DFT results

compound, case, functional, remark, "solute segregation energy, referenced to a substitutional site in bulk Ag (negative values favour segregation) [eV]"
Ga at the Σ9 (221)[1-10] symmetric tilt grain boundary in fcc Ag, "substituting for Ag 1.8 Å from the boundary plane, one solute atom per 0.76 nm²", DFT-r2SCAN, this method missed its lab check, -0.03